DFT results

In the lab, Li (bcc, Im-3m) shows a density of 0.53 g/cm³ (298 K). With DFT (PBEsol), we obtain for Li (space group I4/mmm) a cell parameter a of 3.047 Å, a unit-cell parameter c of 4.345 Å, a mass per unit volume of 0.571 g/cm3 and a mean nearest-neighbor separation of 3.047 Å.
Calculations on Sc3Rh2Pt (space group #123) ((001) biaxial strain, ε = -1%) with v2-sregTM (remark: doubtful: the k-mesh, or the interpolation on it, may be too coarse) yield a near-Fermi-level density of states (DOS, window half-width ≈ 0.2 eV) of 0.426 states/eV per atom.
With r2SCAN meta-GGA, we obtain for orthorhombic perovskite YScO3 a median optical excitation energy of 8.865 eV.
Calculations on CaPt2Au4 (space group #139) (ε_[110] = +1.2%, uniaxial) with HSE06 hybrid DFT yield a near-Fermi-level density of states (DOS, window half-width ≈ 0.2 eV) of 0.304 states/eV per atom, an elastic strain energy of 1.293 meV/atom and an axial stress under uniaxial loading (tensile positive) of 1.743 GPa.
With HSE06 hybrid DFT, we obtain for LaTaO4 (space group #61) a conduction-band effective mass of 0.54 mₑ.
Experimentally, CdI2 (phase not stated) has a band gap of 3.5 eV. With GW (G0W0@r²SCAN), we obtain for CdI2 (space group #166) a calculated bandgap of 3.65 eV.
With optPBE-vdW, we obtain for Fe12Ga2SiGe (space group I4/mmm) (no spin) a near-Fermi-level density of states (DOS, window half-width ≈ 0.4 eV) of 1.809 states/eV per atom.
Calculations on ScInAl2N4 (space group #156) (ε_[0001] = -3%, uniaxial) with PBE0 yield a calculated bandgap of 3.76 eV.
With r2SCAN meta-GGA, we obtain for RuAsSe (space group #4) (+3% biaxial (001) strain at constant perpendicular cell length) a calculated direct gap E_g,dir of 1.146 eV.
Calculations on a nanosheet of K2O with HSE06 hybrid DFT yield a calculated bandgap of 1.28 eV.
With DFT-LDA, we obtain for NbSn2S2Se4 (space group #156) ((0001) biaxial strain, ε = +2.4%) a near-Fermi-level density of states (DOS, window half-width ≈ 0.2 eV) of 0.563 states/eV per atom.
With DFT (PBEsol), we obtain for Fe6CoNi5 (space group P2/m) a cell parameter a of 6.074 Å, a b of 2.472 Å, a unit-cell parameter c of 8.604 Å, a mass per unit volume of 8.838 g/cm3, a mean nearest-neighbor separation of 2.469 Å and a conventional unit cell angle β of 90.20 degrees.
Calculations on V2Ta2Mo3 (space group #12) with HSE06 hybrid DFT yield a calculated bandgap of 0.00 eV.
Calculations on TiAu6Sn (space group C2/m) with PET-OMAD-S (machine-learned potential) yield a formation energy per atom of -0.20 eV/atom.
Calculations on FeCoCl3I (space group #1) with PET-OMat-S (machine-learned potential) (remark: without LO-TO splitting) yield a top zone-centre optical mode of 292 cm⁻¹.
With r2SCAN meta-GGA, we obtain for In2Ga3As3Sb2 (space group #160) (+1.5% strain along the [0001] axis, no transverse cell relaxation) a mean nearest-neighbor separation of 2.577 Å, a distance from antimony to the closest atom in its first coordination shell of 2.641 Å and a maximum first-shell bond length around antimony of 2.832 Å.
With BLYP+D3, we obtain for Lu2Si2Se7 (space group #12) an atomic volume of 28.2 Å³ per atom.
As measured, NiO (Fm-3m) has a = 4.17 Å (rock salt) and a density of 6.7 g/cm³ (bunsenite, synthetic). Calculations on rocksalt NiO with r2SCAN meta-GGA (remark: not the ground state) yield a cell parameter a of 4.189 Å, a mass per unit volume of 6.749 g/cm3, a mean nearest-neighbor separation of 2.095 Å, a distance from nickel to the closest atom in its first coordination shell of 2.095 Å and a maximum first-shell bond length around nickel of 2.095 Å.
Calculations on Hg8Ag (space group I4/mmm) with PET-OMAD-S (machine-learned potential) (remark: doubtful: it relaxed to a cell whose proportions differ from the given one's by over 8%) yield a lowest optical-branch frequency at the BZ center (negative for an imaginary mode) of 16.12 cm⁻¹.
With AM05, we obtain for UCuP2 (space group #139) ((001) biaxial strain, ε = +1.5%) a near-Fermi-level density of states (DOS, window half-width ≈ 0.2 eV) of 1.425 states/eV per atom, a spin polarization P close to the Fermi level of 62.59 % and a maximum local spin moment of 1.390 μB.
Calculations on GaAlBSb3 (space group #8) with DFT (PBEsol) yield an atomic volume of 24.8 Å³ per atom.
Calculations on Cd2CrAl3O8 (space group #166) (+3.38% [11-20]/[0001] shear strain) with PBEsol+U yield a maximum local spin moment of 2.961 μB.
Calculations on Li2CaPbCl6 (space group #146) (ε_[0001] = +3%, uniaxial) with HSE06 hybrid DFT yield an average strain perpendicular to the loading direction of -0.452 %.
Calculations on TiCo6Pt5 (space group #65) with SevenNet-l3i5 (machine-learned potential) yield a formation energy per atom of -0.26 eV/atom.
With HSE06 hybrid DFT, we obtain for Zn2SnSiP4 (space group #82) (remark: without LO-TO splitting) a top zone-centre optical mode of 470 cm⁻¹.
Calculations on MnCoFe2 (space group #123) (ε_[001] = +1.5%, uniaxial) with DFT-LDA yield a near-Fermi-level density of states (DOS, window half-width ≈ 0.2 eV) of 1.306 states/eV per atom, a mean carrier speed at the Fermi energy of 2.278 10⁵ m/s, a spin polarization P close to the Fermi level of -1.39 %, a maximum local spin moment of 1.996 μB, a MCA energy (positive for easy-axis anisotropy) of 0.059 meV/atom and a K_u of 0.907 MJ/m³.
With DFT (PBEsol), we obtain for Zn2SiTe4 (space group #121) a mass per unit volume of 5.410 g/cm3, a mean nearest-neighbor separation of 2.562 Å, a cell parameter a of 6.053 Å, a unit-cell parameter c of 11.21 Å and an average distance from the Zn site to its 4 nearest neighbors of 2.633 Å.
Calculations on TaFeGa5 (space group P4/mmm) (-2.25% biaxial strain in the (001) plane) with AM05 (remark: doubtful: the k-mesh, or the interpolation on it, may be too coarse) yield a near-Fermi-level density of states (DOS, window half-width ≈ 0.2 eV) of 0.444 states/eV per atom.
Calculations on Tl3BiTe4 (space group #139) with PET-MAD-S 1.6 (machine-learned potential) yield a bulk modulus of 36 GPa.
With r²SCAN+rVV10, we obtain for IrCoNiSi6 (space group #44) a near-Fermi-level density of states (DOS, window half-width ≈ 0.2 eV) of 0.234 states/eV per atom.
In the lab, unstrained Sb2O3 (valentinite, Pccn) shows a refractive index of 2.35 (at 589 nm, anisotropic crystal). With DFT (PBEsol), we obtain for Sb2O3 (space group Pccn) (-1.5% uniaxial strain along [001]) a lowest optical-branch frequency at the BZ center (negative for an imaginary mode) of 30.42 cm⁻¹, an average electronic part of the relative permittivity of 5.756 and a long-wavelength index of refraction (isotropic average) of 2.399.
With r2SCAN meta-GGA, we obtain for BePb3Te3S (space group R3m) a formation energy per atom of -0.39 eV/atom.